{"formula": "Nb4BPTe2", "sg": "P-3m1, no. 164", "case": "+1.5% biaxial strain in the (0001) plane", "xc": "DFT (PBE)", "ε⊥ (normal to the (0001) plane) [%]": -1.654}
{"formula": "heazlewoodite-type Ni3Se2", "case": "-1.5% biaxial strain in the (0001) plane", "xc": "DFT (PBEsol)", "ε⊥ (normal to the (0001) plane) [%]": 1.130}